DFT results

near-interface V_Ga at HfO₂/GaAs(110), 7.1 Å deep in GaAs at the lower interface 2, GaAs(110)/HfO₂, 4 As neighbours by HSE06 hybrid DFT (remark: one site in one model; this method missed its lab check) → isotropic As-75 hyperfine coupling of the atom with the most spin (charge state -1) 180.6 MHz